| crystal | space group | system | theory | quadrupole coupling eQVzz/h of ⁶⁹Ga [MHz] | field-gradient asymmetry η | net spin on the atom (in its Voronoi cell) [electrons] | net s spin on the atom (in its PAW sphere) [electrons] | net p spin on the atom (in its PAW sphere) [electrons] | net d spin on the atom (in its PAW sphere) [electrons] |
|---|---|---|---|---|---|---|---|---|---|
| wurtzite gallium nitride | P63mc | vacancy-tin pair (Va_Ga–Sn_Ga), charge 0, spin 1, about Cs symmetry, nucleus: Ga with 4 N at 1.92 to 1.96 Å, 1.92 Å from the atom with the most spin, mean of 2 alike | hybrid DFT (HSE06) | 11.6 | 0.40 | -0.005 | -0.006 | -0.011 | 0.009 |